DFT results

Within r²SCAN shifted to the HSE06 gap, AlO₆PbRu [P3̄1c] is found to have a long-wavelength refractive index of 2.70, an electronic part of the relative permittivity (εel) of 7.30, a refractive index n (λ = 589 nm) of 3.50, a birefringence Δn at long wavelengths of 0.107, a birefringence at a wavelength of 589 nm of 0.113 and a direct absorption onset at α = 1 μm⁻¹ of 2.03 eV. Within r²SCAN+rVV10 shifted to the HSE06 gap, C8H6N4O8 [P21/c] is found to have a long-wavelength refractive index of 1.70, an electronic part of the relative permittivity (εel) of 2.91, a refractive index n (λ = 589 nm) of 1.74, a birefringence Δn at long wavelengths of 0.255, a birefringence at a wavelength of 589 nm of 0.281 and an Abbe number Vd of 30. CCrK₃O₇P [P2₁/m] was studied in r²SCAN+U shifted to the HSE06 gap, where its long-wavelength refractive index equals 1.58, its electronic part of the relative permittivity (εel) equals 2.51, its refractive index n (λ = 589 nm) equals 1.60, its birefringence Δn at long wavelengths equals 0.059, its birefringence at a wavelength of 589 nm equals 0.061 and its Abbe number Vd equals 67. Within r²SCAN shifted to the HSE06 gap, BaSrGdNbO6 [P-1] is found to have a long-wavelength refractive index of 2.04, an electronic part of the relative permittivity (εel) of 4.17, a refractive index n (λ = 589 nm) of 2.09, a birefringence Δn at long wavelengths of 0.015, a birefringence at a wavelength of 589 nm of 0.016 and an Abbe number Vd of 32. ZrSn2O6 [P-31m] was studied in r²SCAN shifted to the HSE06 gap, where its long-wavelength refractive index equals 1.99, its electronic part of the relative permittivity (εel) equals 3.95, its refractive index n (λ = 589 nm) equals 2.03, its birefringence Δn at long wavelengths equals 0.049, its birefringence at a wavelength of 589 nm equals 0.047 and its Abbe number Vd equals 38. Al₂CaF₄H₂MnNa₂O₁₀P₂ [P1̄] was studied in r²SCAN+U shifted to the HSE06 gap, where its long-wavelength refractive index equals 1.57, its electronic part of the relative permittivity (εel) equals 2.46, its refractive index n (λ = 589 nm) equals 1.58, its birefringence Δn at long wavelengths equals 0.010, its birefringence at a wavelength of 589 nm equals 0.009 and its Abbe number Vd equals 84. Within r²SCAN+U shifted to the HSE06 gap, U2O(PO4)2 [Cmce] is found to have a long-wavelength refractive index of 1.72, an electronic part of the relative permittivity (εel) of 2.98, a refractive index n (λ = 589 nm) of 1.75, a birefringence Δn at long wavelengths of 0.097, a birefringence at a wavelength of 589 nm of 0.102 and an Abbe number Vd of 41. Within r²SCAN+U+rVV10 shifted to the HSE06 gap, TlIn2TiBr6 [P-1] is found to have a long-wavelength refractive index of 2.17, an electronic part of the relative permittivity (εel) of 4.70, a refractive index n (λ = 589 nm) of 2.32, a birefringence Δn at long wavelengths of 0.051, a birefringence at a wavelength of 589 nm of 0.081 and a direct absorption onset at α = 1 μm⁻¹ of 2.35 eV. Within r²SCAN+rVV10 shifted to the HSE06 gap, C10H10N2NaO4ReS2 [P-1] is found to have a long-wavelength refractive index of 1.92, an electronic part of the relative permittivity (εel) of 3.71, a refractive index n (λ = 589 nm) of 1.99, a birefringence Δn at long wavelengths of 0.335, a birefringence at a wavelength of 589 nm of 0.385 and an Abbe number Vd of 19. Within r²SCAN shifted to the HSE06 gap, EuCm₃(PO₄)₄ [Cm] is found to have a long-wavelength refractive index of 1.79, an electronic part of the relative permittivity (εel) of 3.20, a refractive index n (λ = 589 nm) of 1.84, a birefringence Δn at long wavelengths of 0.091, a birefringence at a wavelength of 589 nm of 0.108 and an Abbe number Vd of 12. NaLi3Pa2Te6 [C2/m] was studied in r²SCAN+rVV10 shifted to the HSE06 gap, where its long-wavelength refractive index equals 2.68, its electronic part of the relative permittivity (εel) equals 7.18, its refractive index n (λ = 589 nm) equals 2.96, its birefringence Δn at long wavelengths equals 0.156, its birefringence at a wavelength of 589 nm equals 0.178 and its direct absorption onset at α = 1 μm⁻¹ equals 1.54 eV. B₂H₈KRb [R3̄m] was studied in r²SCAN shifted to the HSE06 gap, where its long-wavelength refractive index equals 1.51, its electronic part of the relative permittivity (εel) equals 2.28, its refractive index n (λ = 589 nm) equals 1.53, its birefringence Δn at long wavelengths equals 0.003, its birefringence at a wavelength of 589 nm equals 0.003 and its Abbe number Vd equals 51.